{"formula": "clean Pt(111)", "case": "reaction Hf(NMe2)4 → Hf(NMe2)3* + NMe2* (Hf(NMe2)4 = tetrakis(dimethylamido)hafnium) at a full inhibitor layer of acetylacetone (enol) (bound by Hacac → C5H7O2* + ½ H2; 2.4 per nm²), A = 1.67 nm², P = 10 Pa", "xc": "transition-state theory on r²SCAN+rVV10", "remark": "not checked against measurements; from a constrained structure, not a true saddle; other bonds change too; the inhibitors move aside, over an unknown barrier; the product can fall back, so it assumes a further step that takes 1 s; with estimated vibrations", "log10 of the net rate per site in s⁻¹ at 150 °C, for this reaction in the absence of competing ones": -14.6, "log10 of the net rate per site in s⁻¹ at 250 °C, for this reaction in the absence of competing ones": -15.2, "log10 of the net rate per site in s⁻¹ at 350 °C, for this reaction in the absence of competing ones": -15.6}
{"formula": "a-Al2O3 (7.2 OH/nm²)", "case": "reaction [C5H7O2]* + Ru(tmm)(CO)3 → [C5H7O2]Ru(tmm)(CO)2* + CO (Ru(tmm)(CO)3 = tricarbonyl(trimethylenemethane)ruthenium) at a full inhibitor layer of acetylacetone (enol) (bound by Hacac + OH* → C5H7O2* + H2O; 3.6 per nm²), less one molecule per cell,, supercell area of 1.11 nm²", "xc": "r²SCAN+rVV10", "remark": "not checked against measurements; one patch of a glass that a learned potential made; the slab has a lower form", "energy of the adsorbed products relative to the separated reactants [eV]": 0.86, "ΔEr for non-interacting reactants going to non-interacting products [eV]": 0.99}
{"formula": "Si2N2O", "sg": "#36", "case": "hydrogen–hydrogen complex (H(i)–H(i)), charge +1, spin 1/2, about C1 symmetry, nucleus: N with 3 Si at 1.72 to 1.73 Å, 2.46 Å from the atom with the most spin", "xc": "PBEsol on HSE06 geometries", "remark": "this charge is never the stable one", "¹⁴N isotropic hyperfine coupling constant [MHz]": 7.07, "¹⁴N dipolar HFCC A_dip (A∥ = A_iso + 2A_dip) [MHz]": 3.25, "CQ(¹⁴N) [MHz]": -1.79, "local spin population from Voronoi analysis [electrons]": 0.058}
{"formula": "MoSi2", "sg": "I4/mmm", "case": "free-standing 0.68 nm thick (110) film, 3 atomic layers, with 5.6 N atoms/nm² adsorbed in an ordered layer on the top face", "xc": "DFT-r2SCAN", "remark": "not checked against measurements", "energy of adsorption per nitrogen atom from 1/2 N2, negative when bound, neglecting zero-point vibrations [eV]": -0.70}
{"formula": "Rh", "sg": "#225", "case": "free-standing (110) slab, 1.35 nm thick,, 10-atomic-layer film with current flowing along [1-10] at 300 K", "xc": "PBEsol on rescaled r²SCAN geometries", "remark": "not checked against measurements; functionals differ widely on its moments", "ballistic conductance per unit width for a Fermi level shift of -0.2 eV [G₀/nm]": 30.3, "ballistic conductance per unit width for a Fermi level shift of -0.1 eV [G₀/nm]": 30.1, "ballistic conductance per unit width for a Fermi level shift of +0.1 eV [G₀/nm]": 28.8, "ballistic conductance per unit width for a Fermi level shift of +0.2 eV [G₀/nm]": 30.6}
{"formula": "NiSi2", "sg": "Fm-3m", "case": "randomly placed Ge atoms on Si sites, 2.9 per 100 lattice sites, or 4% of the Si sites", "xc": "DFT-PBEsol", "atomic RMSD from ideal lattice sites [Å]": 0.03, "largest principal strain against the perfect crystal at equal volume (in any cell, uncertain by up to 2 points) [%]": 0.5}
{"formula": "amorphous In-Ga-Zn oxide (In:Ga:Zn = 2:1:1)", "case": "O atom (bonded to 3 In and 1 Zn; 2.94 Å from the defect) at interstitial H (charge +1; as a hydroxyl; nearest metals In at 2.6 Å, Ga at 2.6 Å, In at 2.7 Å, Ga at 2.8 Å and In at 2.8 Å)", "xc": "DFT-r2SCAN", "remark": "not checked against measurements; a learned potential made the glass; without the cell's charged background, about 0.2 eV higher per unit of positive charge; with the core hole its sign may differ", "O 1s binding energy shift without final-state effects, relative to the O average in the defect-free film [eV]": -0.06, "initial-state O 1s core-level binding energy shift relative to the same atom in the defect-free structure [eV]": 0.13}
{"formula": "w-Al0.75Sc0.25N with 6.25% O on the anion sublattice and 2.08% compensating vacancies on the cation sublattice", "case": "(0001) film, in-plane biaxial strain +2%, a single quasi-random Al35Sc12N45O3 configuration", "xc": "r²SCAN+rVV10", "average Bader charge of Al [e]": 2.50, "average Bader charge of Sc [e]": 1.91, "average Bader charge of N [e]": -2.34, "average Bader charge of O [e]": -1.60}
{"formula": "D022 HfAl3", "case": "D0_22 structure, (101) single crystal, in-plane transport perpendicular to [010], fully diffuse surface scattering (p = 0)", "xc": "r²SCAN + a Boltzmann size-effect model", "remark": "not checked against measurements; its bulk resistivity comes from a calculation that missed its lab check", "film resistivity ρ at t = 5 nm, T = 295 K [μΩ cm]": 24.9, "film resistivity ρ at t = 10 nm, T = 295 K [μΩ cm]": 17.6, "film resistivity ρ at t = 20 nm, T = 295 K [μΩ cm]": 13.7}
{"formula": "Ge", "case": "substitutional selenium dopant (Se(Ge)), charge-neutral", "xc": "DFT-PBEsol", "remark": "rough, as its electronic state depends on the k-points", "shortest Se–Ge distance around Se (×4) [Å]": 2.60}
{"formula": "α-quartz GeO2", "sg": "#152", "case": "interstitial fluorine (F(i)), in the lowest-energy configuration along its migration path", "xc": "DFT-r2SCAN", "remark": "a rival form or path lies close; not checked against measurements", "lowest principal value of the elastic dipole tensor for q = -1, EF = E_VBM (positive = expansive) [eV]": 0.6, "elastic dipole P_mid (intermediate eigenvalue, positive for outward expansion of the crystal), charge -1, EF = VBM [eV]": 4.3, "largest principal elastic dipole component, q = -1, Fermi level referenced to and set at the VBM (positive sign for lattice dilation) [eV]": 5.4}
{"formula": "isolated In⁰–Au⁰ atom pair", "case": "lowest state identified, negative values mean the gold end is negative", "xc": "scalar-relativistic r²SCAN", "dipole moment at a separation of 1.5 Å [D]": -0.43, "dipole moment at a separation of 1.6 Å [D]": -0.27, "dipole moment at a separation of 1.8 Å [D]": -0.26, "dipole moment at a separation of 2 Å [D]": -0.52, "dipole moment at a separation of 2.2 Å [D]": -1.00, "dipole moment at a separation of 2.4 Å [D]": -1.67}